Calculated properties

According to one-shot HSE06 on r²SCAN+rVV10 orbitals and geometries, a free-standing (001) film of 8 cation layers cut from monoclinic (P21/c) HfO2 (in-plane lattice relaxed, with areas as cut, bare) (remark: not checked against measurements; the k-mesh can miss a band edge) has a VBM depth below the mean vacuum level of the two faces of 8.51 eV, an electron affinity referenced to the mean vacuum level of the two surfaces of 2.82 eV and a calculated band gap (counting any surface states) of 5.69 eV.
According to r²SCAN+rVV10, a free-standing (-111) film of 4 cation layers cut from monoclinic (P21/c) Hf0.5Zr0.5O2 (Hf and Zr in alternate planes, bare) (remark: not checked against measurements; the k-mesh can miss a band edge) has a VBM depth below the mean vacuum level of the two faces of 6.83 eV, an electron affinity referenced to the mean vacuum level of the two surfaces of 2.79 eV and a calculated band gap (counting any surface states) of 4.04 eV.
At the one-shot HSE06 on r²SCAN+rVV10 orbitals and geometries level, a freestanding ZrO$_{2}$ membrane with (110) faces and 3 cation layers, derived from the monoclinic P21/c polymorph (bare) (remark: not checked against measurements; the k-mesh can miss a band edge) shows an IE (higher-E$_{vac}$ face) of 6.27 eV, a depth of the valence band maximum below the lower of the two surface vacuum levels of 6.17 eV, an electron affinity (E$_{vac}$ − E$_{C}$), higher-E$_{vac}$ face of 1.61 eV, an electron affinity of the surface with the lower vacuum level of 1.51 eV and a calculated band gap (counting any surface states) of 4.66 eV.